Simulation summary

[HSE06] Y2ZrO5 (P21/c): computed band-gap energy = 5.53 eV
[HSE06] Sr3CaTi4O12 (Pm, No. 6): computed band-gap energy = 3.63 eV